First-principles data

Ru (P63/mmc), Hf on Ru's site at the top of the slip by 1/3[-12-10] on (10-10); RPBE on r²SCAN geometries (remark: not checked against measurements; the reference site may not be converged); segregation energy at the site closest to the fault plane (negative = bound) -0.849 eV
gallium nitride (GaN) (F-43m, #216), In on Ga's site at the intrinsic stacking fault on (111), in the q = 0 charge state; r2SCAN meta-GGA (remark: not checked against measurements); segregation energy at the site closest to the fault plane (negative = bound) -0.010 eV; E_seg at the most stable site near the fault, negative for binding -0.011 eV; Δγ per 1% of sites (dilute random solution estimate) -0.6 mJ/m²
single Al-for-Si substitution 3.0 Å under the mixed Co–Si termination of CoSi(100); rev-vdW-DF2 (remark: this method missed its lab check on pure metals); solute segregation energy (zero at the corresponding site 4.4 Å deep, negative where this site is more stable) 0.02 eV
gallium phosphide (GaP) (F-43m, #216), interstitial Na at the intrinsic stacking fault on (111), in the q = +1 charge state; PBEsol on rescaled r²SCAN geometries (VASP) (remark: not checked against measurements; uncertain by about 0.005 eV from the potential step across the fault); minimum segregation energy over sites in the planar fault, for the side of the polar fault on which the defect has the lower energy, negative if bound to the fault -0.529 eV
Ge (Fd-3m), As on Ge's site at the intrinsic stacking fault on (111), charge +1; PBEsol on rescaled r²SCAN geometries (VASP) (remark: not checked against measurements); segregation energy at the site closest to the fault plane (negative = bound) -0.032 eV
Re (P63/mmc), Si on Re's site at the I2 stacking fault on (0001); r2SCAN meta-GGA (remark: not checked against measurements; the reference site may not be converged); segregation energy at the site closest to the fault plane (negative = bound) 0.327 eV; E_seg at the most stable site near the fault, negative for binding 0.022 eV
Si (Fd-3m, #227), S on Si's site at the intrinsic stacking fault on (111), in the q = 0 charge state; r²SCAN (VASP) (remark: not checked against measurements); segregation energy at the site closest to the fault plane (negative = bound) -0.180 eV; Δγ per 1% of sites (dilute random solution estimate) -4.3 mJ/m²
GaAs (F-43m), Sc on Ga's site at the extrinsic stacking fault on (111), charge 0; HSE06 on r²SCAN geometries (VASP) (remark: not checked against measurements); segregation energy at the site closest to the fault plane (negative = bound) -0.065 eV
Pt (Fm-3m, #225), Cr on Pt's site at the intrinsic stacking fault on (111); RPBE on r²SCAN geometries (remark: not checked against measurements); segregation energy at the site closest to the fault plane (negative = bound) 0.040 eV; E_seg at the most stable site near the fault, negative for binding -0.027 eV
B in place of one Nb atom 1.2 Å below the Si-terminated NbSi2(10-12) surface, B relaxes off the site; RPBE on rescaled rev-vdW-DF2 geometries (remark: the same calculation in rev-vdW-DF2 missed its lab check on pure metals; metastable, as the impurity lies lower away from the site; reference state: metastable, as the impurity lies lower away from the site); solute segregation energy (zero at the corresponding site 4.1 Å deep, negative where this site is more stable) -1.49 eV
SiC (F-43m, #216), O on Si's site at the antiphase boundary on (110), after shear displacement parallel to the boundary plane, starting from the ideal structure, defect charge q = 0; PBEsol on r²SCAN geometries (remark: not checked against measurements); segregation energy at the site closest to the fault plane (negative = bound) -4.066 eV
substitutional Ge at the Zr site 1.1 Å below the Si-terminated ZrSi2(021) surface, axes c < a < b, Ge relaxes off the site; BEEF-vdW on rescaled rev-vdW-DF2 geometries (remark: the same calculation in rev-vdW-DF2 missed its lab check on pure metals; metastable, as a structure with a displaced host atom lies lower; reference state: metastable, as a structure with a displaced host atom lies lower); solute segregation energy (zero at the corresponding site 4.6 Å deep, negative where this site is more stable) -1.23 eV